| crystal | symmetry | functional | surface energy [J/m2] |
|---|---|---|---|
| trigonal SrLa4Ti4O15(11-20) surface | No. 158 | r²SCAN | 1.2 |
| orthorhombic Ho2ScTaO7(031) surface | No. 74 | r²SCAN | 1.2 |